Simulation summary

transition-state theory on HSE06-D3(BJ)//r²SCAN+rVV10 with a CCSD(T) cluster correction run on Si(100)-(2×1):H with one H on each dimer atom, etch step H2O2(g) → H2O (near the surface, with no covalent bond to it) + O (on the site's own Si and its neighbour Si), with the surface's Si-Si (the named bond) parted (the first reaction of H2O2 near the Si-Si dimer bond of (*Ge)(*Si)(*SiH)SiH; Ge in place of one of the site's Si neighbours), surface unit cell of 1.18 nm² (remark: r2SCAN+rVV10 missed its lab check on barriers; another bond may react more easily) finished: base-10 logarithm of the forward rate per unoccupied site in s⁻¹, from the gas at 1 Torr, 25 °C = -13.0, base-10 logarithm of the forward rate per unoccupied site in s⁻¹, from the gas at 1 Torr, 250 °C = -6.3, base-10 logarithm of the forward rate per unoccupied site in s⁻¹, from the gas at 1 Torr, 600 °C = -2.5, log10 of the first-order rate constant in s⁻¹ for reaction of the adsorbed reactant at 25 °C = -6.1, log10 of the first-order rate constant in s⁻¹ for reaction of the adsorbed reactant at 250 °C = 1.7
transition-state theory on HSE06-D3(BJ)//r²SCAN+rVV10 run on low-cristobalite SiO2(101) with 4.9 single silanol groups per square nanometre, reaction O-AlMe(OiPr)* + H → O-Al(OiPr)* + CH4 (ligand's removal by a hydrogen atom; following O-H* + AlMe2(OiPr) → O-AlMe(OiPr)* + CH4; the grafted Al is bonded to one O and one OH of the surface), surface cell area 1.63 nm² (remark: not checked against measurements) finished: log10 of the rate in s⁻¹ per unoccupied site for gas-phase reactant at 1 Torr crossing the barrier at 100 °C = -8.4, log10 of the rate in s⁻¹ per unoccupied site for gas-phase reactant at 1 Torr crossing the barrier at 200 °C = -5.8, log10 of the rate in s⁻¹ per unoccupied site for gas-phase reactant at 1 Torr crossing the barrier at 300 °C = -4.1, log10 of the rate in s⁻¹ per unoccupied site for gas-phase reactant at 1 Torr crossing the barrier at 400 °C = -2.9
transition-state theory on r²SCAN+rVV10 run on Si0.5Ge0.5(100)-2×1 capped with one Cl per dimer atom, etch step Cl2(g) → Cl (held as an anion, near the surface but with no covalent bond to it) + Cl (on the site's own Si and its neighbour Ge), with the surface's Si-Ge parted (the first reaction of Cl2 near the Si-Si back bond of (*Ge)(*GeCl)(*Si)SiCl), surface unit cell of 1.22 nm² (remark: this method missed its lab check on barriers; another bond may react more easily; one random arrangement of the alloy) finished: base-10 logarithm of the forward rate per unoccupied site in s⁻¹, from the gas at 1 Torr, 25 °C = -3.8, base-10 logarithm of the forward rate per unoccupied site in s⁻¹, from the gas at 1 Torr, 250 °C = -1.1, base-10 logarithm of the forward rate per unoccupied site in s⁻¹, from the gas at 1 Torr, 600 °C = 0.5, log10 of the first-order rate constant in s⁻¹ for reaction of the adsorbed reactant at 25 °C = 2.9, log10 of the first-order rate constant in s⁻¹ for reaction of the adsorbed reactant at 250 °C = 6.7